DFT results

Crystal; Functional; Remark; Result
1T-PtTe₂(0001)/cubic Cu₃Au(111) interface; r2SCAN+rVV10; -; "work of separation 1.27 J/m²; shortest distance across 2.59 Å; contact potential -0.535 eV"
face-centered cubic platinum(100)/hexagonal NdGa₂(101̄1) interface, coincidence cell 4; r2SCAN+rVV10; -; "work of separation 4.34 J/m²; shortest distance across 2.41 Å; contact potential 1.88 eV"
body-centered cubic lithium(110)/monoclinic molybdenum ditelluride (001) interface; r2SCAN+rVV10; -; "work of separation 1.20 J/m²; shortest distance across 2.58 Å; contact potential -1.35 eV"
face-centered cubic gold(111)/hexagonal zinc(0001) interface; r2SCAN+rVV10; -; "work of separation 2.01 J/m²; shortest distance across 2.58 Å; contact potential 0.931 eV"
cubic aluminum arsenide (110)/half-Heusler DyNiSb(110) interface; r2SCAN+rVV10; -; "work of separation 1.38 J/m²; shortest distance across 2.37 Å; interface dipole 0.960 eV"
tetragonal Mo₅Ge₃(101)/hexagonal thulium(0001) interface; r2SCAN+rVV10; -; "work of separation 3.46 J/m²; shortest distance across 2.74 Å; contact potential 1.05 eV"
Fddd TiSi2(111) on I4/mcm BaTe2(100); r2SCAN+rVV10; this method failed a lab check: work of separation; work of separation 0.751 J/m²
orthorhombic iron diselenide (101)/tetragonal germanium dioxide (110) interface; r2SCAN+rVV10; -; "work of separation 0.411 J/m²; shortest distance across 2.29 Å; interface dipole -0.610 eV"
Mo(110) on VN(001) (rock salt structure); r2SCAN+rVV10; -; "work of separation 3.04 J/m²; work of adhesion (at most twice the metal's surface energy) 3.04 J/m²; contact angle 95.7 degrees; spacing 1.96 Å"
hafnium(0001)/hafnium oxide (001) (baddeleyite type) stack; r2SCAN+rVV10; this method failed a lab check: a work of adhesion's change between two substrates; "work of separation 2.66 J/m²; work of adhesion (at most twice the metal's surface energy) 2.66 J/m²; contact angle 76.9 degrees"
P63/mmc CuScO2(11-20) on I-42d CuGaS2(101); r2SCAN+rVV10; -; "work of separation 1.21 J/m²; shortest distance across 1.91 Å; interface dipole -1.65 eV"
body-centered cubic sodium(110)/orthorhombic dimolybdenum carbide (010) interface; r2SCAN+rVV10; -; "work of separation 1.71 J/m²; shortest distance across 2.53 Å"
tetragonal TaMoN(001)/cubic niobium carbide (100) interface; r2SCAN+rVV10; -; "work of separation 3.73 J/m²; shortest distance across 2.22 Å; contact potential -0.841 eV"
P42/mnm TiO2(100) on P4/nmm NaMgAs(001); r2SCAN+rVV10; -; "work of separation 0.636 J/m²; shortest distance across 2.21 Å; interface dipole 2.20 eV"
body-centered cubic sodium(110)/hexagonal molybdenum monocarbide (101̄0) interface; r2SCAN+rVV10; -; "work of separation 1.68 J/m²; shortest distance across 2.60 Å; contact potential -2.41 eV"
CoAl(110) on S-ended Ti2SC(0001) (211 MAX structure); r2SCAN+rVV10; -; "work of separation 2.24 J/m²; work of adhesion (at most twice the metal's surface energy) 2.24 J/m²; contact angle 99.4 degrees; spacing 2.01 Å"